First-principles data

| Crystal | Symmetry | Method | Remark | Result |
|---|---|---|---|---|
| CsAgSe | P6₃/mmc | HSE06 | - | ρ 5.381 g/cm^3; average nearest-neighbor distance ⟨d_NN⟩ 3.031 angstrom; unit-cell parameter a 4.598 angstrom; cell parameter along the c axis 10.78 angstrom; average nearest-neighbor distance at the 12-coordinate Cs site 3.783 angstrom |
| TiFe₂Co₂Au | Imm2 | PBEsol | doubtful | magnetic moment 1.0 μB/atom |